Q: What does PBEsol give for Pt_2 on clean β-Mo2N(001) (lowest-energy isomer identified, without surface reaction) (remark: the same calculation in r2SCAN+rVV10 missed its lab check; rests on an intact structure that is metastable against reacting with the surface; the flat form may be barely stable, or a saddle)?
A: The per-atom dissociation energy of the supported cluster into isolated adatoms is -0.80 eV, the detachment energy of one atom to an isolated adatom is -1.59 eV and the energy per atom above the bulk-metal reference is 0.78 eV.

Task: estimate the rev-vdW-DF2 result for a 2-atom W cluster on Si(100)-(2×1), with one NH2 and one H on each dimer, and every NH2 on the same side of the row (lowest form found, including any reaction with the surface) (remark: the same calculation in r2SCAN+rVV10 missed its lab check; an atom lies within the surface; may include a change of the surface itself; includes the cost of raising sunken adatoms to the surface; it reacts with the surface, and a lower structure may well be missing).
Answer: per-atom dissociation energy of the supported cluster into isolated adatoms 0.96 eV

Q: What does r²SCAN+rVV10 give for a 6-atom Au cluster on bare TiN(100) (lowest form found, unreacted with the surface) (remark: this method missed its lab check; a larger cell may hold a lower, longer shape; the program warned about an electronic state)?
A: The per-atom dissociation energy of the supported cluster into isolated adatoms is 0.26 eV and the detachment energy of one atom to an isolated adatom is 0.20 eV.

Q: What does r²SCAN+rVV10 give for a cluster of 4 Co atoms on a 1L h-BN sheet (lowest-energy isomer identified, without surface reaction) (remark: this method missed its lab check)?
A: The per-atom dissociation energy of the supported cluster into isolated adatoms is 1.38 eV, the detachment energy of one atom to an isolated adatom is 2.22 eV, the binding energy per atom relative to free atoms (positive = bound) is 2.13 eV and the splitting energy into 2-atom + 2-atom adsorbed clusters is 2.11 eV.

Q: What does r²SCAN+rVV10 give for Ag_3 on clean β-Si3N4(0001) (lowest-energy isomer identified, without surface reaction) (remark: this method missed its lab check; the surface is metastable, as it has a lower form; the flat form isn't level)?
A: The per-atom dissociation energy of the supported cluster into isolated adatoms is 0.14 eV, the detachment energy of one atom to an isolated adatom is 0.26 eV, the energy per atom above the bulk-metal reference is 0.52 eV and the binding energy per atom relative to free atoms (positive = bound) is 2.65 eV.

Task: estimate the RPBE result for Ir2 cluster on Cu(100) (lowest-energy isomer identified, without surface reaction) (remark: the same calculation in r2SCAN+rVV10 missed its lab check).
Answer: per-atom dissociation energy of the supported cluster into isolated adatoms 0.44 eV, detachment energy of one atom to an isolated adatom 0.88 eV, energy per atom above the bulk-metal reference 1.79 eV and binding energy per atom relative to free atoms (positive = bound) 4.74 eV

Q: What does RPBE give for a 3-atom Zn cluster on Ru(0001) (lowest form found, unreacted with the surface) (remark: the same calculation in r2SCAN+rVV10 missed its lab check)?
A: The per-atom dissociation energy of the supported cluster into isolated adatoms is 0.01 eV, the detachment energy of one atom to an isolated adatom is 0.06 eV, the energy per atom above the bulk-metal reference is -0.49 eV and the binding energy per atom relative to free atoms (positive = bound) is 1.23 eV.

Q: What does rev-vdW-DF2 give for the Ti_3 cluster on a 1T-HfS2 monolayer (lowest-energy isomer identified, without surface reaction) (remark: the same calculation in r2SCAN+rVV10 missed its lab check)?
A: The per-atom dissociation energy of the supported cluster into isolated adatoms is -0.02 eV, the detachment energy of one atom to an isolated adatom is 0.05 eV, the energy per atom above the bulk-metal reference is 0.72 eV and the binding energy per atom relative to free atoms (positive = bound) is 4.66 eV.

Task: estimate the PBEsol result for a 4-atom Sn cluster on monolayer WSe2 (lowest form found, unreacted with the surface) (remark: the same calculation in r2SCAN+rVV10 missed its lab check; the flat form isn't level).
Answer: per-atom dissociation energy of the supported cluster into isolated adatoms 1.65 eV, detachment energy of one atom to an isolated adatom 2.55 eV and splitting energy into 2-atom + 2-atom adsorbed clusters 2.65 eV

Task: estimate the r²SCAN+rVV10 result for an adsorbed tantalum cluster of 3 atoms on single-layer WS2 (lowest-energy isomer identified, without surface reaction) (remark: this method missed its lab check; rests on an intact structure that is metastable against reacting with the surface).
Answer: per-atom dissociation energy of the supported cluster into isolated adatoms 2.36 eV, energy per atom above the bulk-metal reference 3.60 eV and binding energy per atom relative to free atoms (positive = bound) 4.71 eV

Task: estimate the rev-vdW-DF2 result for Ta_6 supported on hydroxylated α-Al2O3 (0001) with 15.3 bridging OH/nm² (lowest-energy isomer identified, without surface reaction) (remark: the same calculation in r2SCAN+rVV10 missed its lab check; rests on an intact structure that is metastable against reacting with the surface).
Answer: per-atom dissociation energy of the supported cluster into isolated adatoms 3.98 eV, detachment energy of one atom to an isolated adatom 5.12 eV, energy per atom above the bulk-metal reference 2.81 eV, binding energy per atom relative to free atoms (positive = bound) 5.44 eV, splitting energy into 4-atom + 2-atom adsorbed clusters 6.33 eV and splitting energy into 3-atom + 3-atom adsorbed clusters 7.36 eV

Task: estimate the rev-vdW-DF2 result for 2-atom Ag cluster on α-cristobalite SiO2(101) with 4.9 F per 100 Å² (lowest-energy isomer identified, without surface reaction) (remark: the same calculation in r2SCAN+rVV10 missed its lab check; a cluster changed between flat and heaped in this method).
Answer: per-atom dissociation energy of the supported cluster into isolated adatoms 0.87 eV, detachment energy of one atom to an isolated adatom 1.75 eV, energy per atom above the bulk-metal reference 1.74 eV and binding energy per atom relative to free atoms (positive = bound) 1.03 eV

Task: estimate the rev-vdW-DF2 result for Cu_4/InP(110) (clean surface) (lowest-energy isomer identified, without surface reaction) (remark: the same calculation in r2SCAN+rVV10 missed its lab check; an atom lies within the surface; includes the cost of raising sunken adatoms to the surface; rests on an intact structure that is metastable against reacting with the surface).
Answer: per-atom dissociation energy of the supported cluster into isolated adatoms 0.59 eV

Q: What does r²SCAN+rVV10 give for a 6-atom Al cluster on bare θ-TaN(0001), ending in Ta (lowest form found, unreacted with the surface) (remark: this method missed its lab check; the program warned about an electronic state; the slab's magnetism may be an artefact)?
A: The per-atom dissociation energy of the supported cluster into isolated adatoms is 0.56 eV, the energy per atom above the bulk-metal reference is -0.99 eV, the binding energy per atom relative to free atoms (positive = bound) is 4.73 eV and the splitting energy into 3-atom + 3-atom adsorbed clusters is 1.46 eV.

Task: estimate the PBEsol result for a 3-atom Pt cluster on Mo(110) (lowest form found, unreacted with the surface) (remark: the same calculation in r2SCAN+rVV10 missed its lab check).
Answer: per-atom dissociation energy of the supported cluster into isolated adatoms 0.14 eV, detachment energy of one atom to an isolated adatom 0.29 eV and energy per atom above the bulk-metal reference -0.62 eV

Task: estimate the RPBE result for Ru_2/IrO2(110) (clean surface) (lowest-energy isomer identified, without surface reaction) (remark: the same calculation in r2SCAN+rVV10 missed its lab check; may include a change of the surface itself; the thin slab distorts).
Answer: per-atom dissociation energy of the supported cluster into isolated adatoms 0.91 eV and detachment energy of one atom to an isolated adatom 1.82 eV